{"formula": "CuFeGa2Ir2Ti2", "sg": "P-4m2", "case": "P-4m2 chemical order, 67% hetero-pairs", "xc": "DFT-r2SCAN", "remark": "doubtful: it includes the strain energy of another functional's geometry", "ΔE relative to the P-4m2 ordered structure (100% unlike pairs) [meV per atom]": 20.42}
{"formula": "Mn2IrCo2CuAl2", "sg": "Fmm2", "xc": "DFT-r2SCAN", "remark": "doubtful: it includes the strain energy of another functional's geometry", "ΔE relative to the P-4m2 ordered structure (100% unlike pairs) [meV per atom]": -13.84}